Task: estimate the DFT-r2SCAN result for an O atom (bonded to 2 In and 2 Ga; to 2 In and 1 Ga without the defect; 2.48 Å from the defect) at an O vacancy holding one H (charge -1; as H on metal; the missing O was bonded to 3 Ga; nearest metals Ga at 1.9 Å, Ga at 2.1 Å, Ga at 2.4 Å, Ga at 2.7 Å and Ga at 3.4 Å) in a-In-Ga-O (cation ratio In:Ga = 1:2) (remark: not checked against measurements; a learned potential made the glass; it may ionize in a larger cell; metals trap two of the electrons, and in HSE06 such forms are almost never as stable as charge +1; without the cell's charged background, about 0.2 eV higher per unit of positive charge; with the core hole its sign may differ).
Answer: O 1s XPS binding energy shift (initial-state approximation) referenced to the mean of all O sites in the defect-free film 0.20 eV and initial-state oxygen 1s core-electron binding energy minus that of the same atom without the defect 0.20 eV

Q: What does DFT-r2SCAN give for Mn solute in tungsten hemicarbide (P3̄1m) (chemical potentials bounded by the elemental phases or spontaneous vacancy formation, competing compounds not considered) (remark: this method missed its lab check; this route is in doubt)?
A: The activation energy for W-vacancy-mediated diffusion at equilibrium under W-rich conditions, referenced to the most stable site is 4.11 eV and the Q (V_W mechanism, equilibrium, C-rich, from the most stable site) is 4.07 eV.

Task: estimate the r2SCAN with HSE06 band edges result for Agᵢ in cubic scandium sesquioxide (Ia3̄) (remark: a lower state may be missing; less sure for a partly filled d or f shell; an unsure finite-size correction; the host's gap may be too narrow).
Answer: trap level Et − Ev (2+/3+) 0.80 eV and trap depth Ec − Et (2+/3+) 4.90 eV

Q: What does r2SCAN on HSE06 geometries give for Co_Zr in m-zirconium(IV) oxide (charge -1, spin 2, about C1 symmetry, nucleus: O with 1 Co at 1.95 Å and 2 Zr at 2.08 to 2.14 Å, 1.95 Å from the atom with the most spin)?
A: The ¹⁷O quadrupolar coupling constant CQ is -2.50 MHz and the ∫(ρ↑ − ρ↓) dV over the atom's Voronoi cell is 0.186 electrons.

Task: estimate the harmonic transition-state theory on optB88-vdW//rev-vdW-DF2 result for SiI₃OCH(CH₃)₂* → CH₃CH(CH₃)O* + SiI₃* on the Si-terminated C49-TiSi₂(021) surface (a < c < b) (remark: the same calculation in rev-vdW-DF2 missed its lab check on barriers; only an estimate, as no saddle converged; further bonds break past the saddle).
Answer: lg(k_fwd/s⁻¹) at 200 °C 9.8, lg(k_fwd/s⁻¹) at 300 °C 10.1, lg(k_fwd/s⁻¹) at 400 °C 10.3 and common logarithm of the reaction probability per molecule striking the surface from the gas at 300 °C -0.4

Task: estimate the HSE06 on r2SCAN+rVV10 geometries result for layered hexagonal (held flat) ZnO with Be on 25% of the cation sites (clamped to the wurtzite phase's (0001) plane at -1% biaxial strain, one quasi-random Zn36Be12O48 cell) (remark: not checked against measurements).
Answer: anion-aligned VBM shift from the wurtzite film 0.09 eV and lowest unoccupied eigenvalue with the wurtzite film's set to zero (anion alignment) 0.11 eV

Task: estimate the DFT-r2SCAN result for the Oᵢ-Si_Y associate in C-type yttrium sesquioxide (charge -1, C1 symmetry, atom: the defect's O, with 1 Si, 3 Y and 6 O as neighbours).
Answer: ωE (stiffest axis, all other atoms clamped) 804 cm^-1, middle principal Einstein frequency of the atom with the rest of the lattice held fixed 494 cm^-1 and Einstein wavenumber along the softest principal axis (all other atoms fixed) 463 cm^-1

Task: estimate the DFT-HSE06 result for interstitial Si in GeAsSe (Pnna).
Answer: shortest Si–Se separation, defect charge -2 2.17 Å

Task: estimate the HSE06-D3(BJ)//r2SCAN+rVV10 result for the etch step (*O)SiF3 + HF(g) + H2O(g) → *OH + H2O(g) + SiF4(g) (HF breaking the last Si-O back bond, with H2O as the proton's relay; once the site has reacted with 2 HF) on α-cristobalite SiO2(101) with 4.9 NH2 per nm² (1.63 nm² cell) (remark: r2SCAN+rVV10 missed its lab check on barriers; a higher saddle may lie on the way; a lower path may exist; the saddle covers only a later part of the step; the surface is metastable, as it has a lower form).
Answer: ETS (relative to separated reactants) -0.26 eV

Q: What does HISS give for an O vacancy with added H and OH near the interface of HfO2/SiO2 on Si(001) (0.1 Å into amorphous SiO₂ from interface 1, the upper Si(001) face against SiO₂) (remark: one site in one model; one charge is only metastable; a lower structure may be missing; the same calculation in HSE06 missed its lab check)?
A: The +2/0 trap level above the silicon valence band edge is -0.10 eV and the +1/0 trap level above the silicon valence band edge is -0.36 eV.

Task: estimate the G0W0@ωB97X-D3(BJ)//ωB97X-D3(BJ) result for gaseous AlMe(nBu) (name: butyl(methyl)aluminium) (remark: not checked against measurements).
Answer: binding energy of occupied level 13 counted down from the HOMO, degenerate levels counted once 18.9 eV, binding energy of occupied level 14 counted down from the HOMO, degenerate levels counted once 20.9 eV, binding energy of occupied level 15 counted down from the HOMO, degenerate levels counted once 21.7 eV, binding energy of occupied level 16 counted down from the HOMO, degenerate levels counted once 23.1 eV and binding energy of occupied level 17 counted down from the HOMO, degenerate levels counted once 25.3 eV

Task: estimate the harmonic transition-state theory on optB88-vdW//rev-vdW-DF2 result for cyclo[CH(SiI₂)CHCHCHCH]* → cyclo[CH(SiI)CHCHCHCH]* + I* on the Si-terminated (110) surface of Mo₅Si₃ (remark: the same calculation in rev-vdW-DF2 missed its lab check on barriers; only an estimate, as no saddle converged).
Answer: lg(k_fwd/s⁻¹) at 200 °C 10.3, lg(k_fwd/s⁻¹) at 300 °C 10.6 and lg(k_fwd/s⁻¹) at 400 °C 10.9

Task: estimate the optB88-vdW on rev-vdW-DF2 geometries result for an ordered monolayer of the carboxylic acid C5H10O2 (R-COOH → RCOO* + ½ H2, R = butyl) on unpassivated tetragonal W₂N(001) slab with the β-Mo₂N structure (areal density 3.64 nm⁻², 2-molecule supercell) (remark: not checked against measurements; the uncoated surface has a lower, rebuilt form).
Answer: ΔE_rxn per molecule (vs uncoated surface + gas, negative if favourable) -3.35 eV

Task: estimate the PBE0-D3(BJ)/SMD//B3LYP-D4 result for the aqueous reaction C2H12O4Si4 (SMILES C[Si]1(C)O[SiH2]O[SiH2]O[SiH2]O1) + HF → SiF(CH3)2(OSiH2OSiH2OSiH2OH) (undissociated molecules at 1 mol/L in pure water, no explicit solvent) (remark: checked against only a few measurements; the continuum hydrates HF too weakly).
Answer: Gibbs free energy change for the reaction at 25 °C -6.8 kJ/mol

Task: estimate the PBEsol on HSE06 geometries result for Pt on Ga's site in beta-Ga2O3 (C2/m) (charge 0, spin 1/2, on the Ga site with 6 O at a mean 2.00 Å, about C1 symmetry, nucleus: O with 2 Ga at 1.81 to 1.89 Å and 1 Pt at 2.23 Å, 2.23 Å from the atom with the most spin).
Answer: ¹⁷O Fermi contact term -113 MHz, anisotropic ¹⁷O hyperfine coupling constant b (A∥ = a + 2b) -26.0 MHz, ¹⁷O quadrupolar coupling constant CQ 4.91 MHz and ∫(ρ↑ − ρ↓) dV over the atom's Voronoi cell 0.173 electrons

Q: What does B3LYP-D4/C-PCM give for the first intermediate of Si-O bond rupture in Si(OSiH₃)F₂-OSiH₃ (cluster representation of SiO₂) by F⁻ in water (2 further explicit waters, etchant at 1 mol/L, associative path; at this point: adduct)?
A: The interatomic distance r(Si-O) for the bond to the departing group is 1.655 Å.

Q: What does B3LYP-D4/C-PCM with no outer waters give for aqueous [Au(C3H3O4)(H2O)] (linear, singlet, ligand bound by 1 carboxyl O, protonated at carboxyl O; ligand, in any protonation state: malonate)?
A: The highest harmonic vibrational frequency is 3775 cm^-1.

Q: What does TASK give for interstitial O near the Al₂O₃/Ga-terminated GaAs(001) interface (0.5 Å into the GaAs from interface 2, the lower cation-terminated (001) face of GaAs against Al2O3, bonded to 1 As + 1 Ga at charge 0, bonded to 1 Al + 2 Ga at charge -2) (remark: one site in one model; one charge is only metastable; its depth differs with its charge; the same calculation in HSE06 missed its lab check)?
A: The 0/-1 CTL relative to the GaAs VBM is 1.87 eV.

Q: What does LAK on r2SCAN geometries give for a Ga atom (bonded to 4 O; 3.86 Å from the defect) at an O vacancy (charge 0; the missing O was bonded to 3 Ga; nearest metals Ga at 1.9 Å, Ga at 2.2 Å, Ga at 2.4 Å, Ga at 2.6 Å and Ga at 3.9 Å) in a-In-Ga-O (cation ratio In:Ga = 1:5) (remark: such values missed their lab check; a learned potential made the glass)?
A: The ⁷¹Ga C_Q is 21.0 MHz.

Task: estimate the rev-vdW-DF2 result for an ordered monolayer of the carboxylic acid C13H26O2 (R-COOH → RCOO* + H*, R = dodecyl, H* on a surface anion) on bare tetragonal SrTiO3(001), SrO-ended (remark: this kind of calculation missed its lab check; at one density or more, includes a rearrangement of the surface).
Answer: surface coverage giving the lowest energy per molecule, out of 3.3 and 4.95 3.30 molecules/nm²

Task: estimate the r2SCAN+rVV10 result for the band of the antisymmetric Si-Cl stretch of Cl bonded to Si (one mode per cell) at the reacting site after the step SiHCl3(g) → SiHCl2* + Cl* (at two bonded surface atoms (bare Ge and bare Ge)) on otherwise H-covered Si(110) (1.3 nm² cell) (remark: the product may have lower forms).
Answer: harmonic wavenumber 567 cm^-1 and harmonic wavenumber with deuterium substituted for hydrogen 551 cm^-1

Task: estimate the DFT-PBEsol result for an anatase TiO₂ supercell of 12 formula units with 4 Zn and 8 Ta substituting for Ti (lowest-energy configuration found, zero stress) (remark: the same calculation in r2SCAN+rVV10 missed its lab check; these methods wrongly put other TiO2 phases below rutile).
Answer: total energy with respect to the rutile phase 65.2 meV per formula unit

Task: estimate the optB88-vdW//rev-vdW-DF2 result for CH₃OH on Mo(321) at an initial Cp coverage of 2.4 nm⁻² (in-plane cell area 1.67 nm²) (remark: the same calculation in rev-vdW-DF2 missed its lab check on clean surfaces; the layer has a lower arrangement that the search missed; the clean surface's cell may differ in width).
Answer: adsorption energy penalty vs. the clean surface (positive = weaker binding) 0.37 eV

Q: What does binary-encounter-Bethe (BEB) theory on G0W0 levels//ωB97X-D3(BJ) give for gaseous MnBr(CO)3 (name: bromotricarbonylmanganese) (remark: not checked against measurements)?
A: The 70 eV total electron ionisation (EI) cross-section is 15.8 Å², the 100 eV total electron ionisation (EI) cross-section is 16.1 Å², the 200 eV total electron ionisation (EI) cross-section is 13.8 Å², the 500 eV total electron ionisation (EI) cross-section is 8.64 Å² and the 1000 eV total electron ionisation (EI) cross-section is 5.38 Å².